Simulation summary

Crystal	Space group	System	Functional	Result
ordered Hf0.5Ti0.5Ge	No. 38	+2% biaxial strain in the (001) plane	DFT-PBE	volume 18.0 Å³/atom
NiCuAl	No. 47	-	DFT-PBEsol	density 5.854 g/cm³; mean distance to the nearest neighbour 2.363 Å; lattice constant a 2.623 Å; lattice constant b 3.999 Å; lattice constant c 12.10 Å; mean distance from the Ni site to its 10 nearest neighbours 2.525 Å